wurtzite AlN [P63mc], B on Al's site next to C on N's site, charge +2, spin 1/2, about Cs symmetry, nucleus: N with 1 C at 1.53 Å and 3 Al at 1.88 to 2.02 Å, 1.53 Å from the atom with the most spin by r2SCAN on HSE06 geometries (remark: in a test radical the isotropic part was over 25% off the all-electron value) => ¹⁴N Fermi contact hyperfine constant 4.72 MHz, axial part b of the ¹⁴N hyperfine interaction (A∥ = a$_{iso}$ + 2b) 4.09 MHz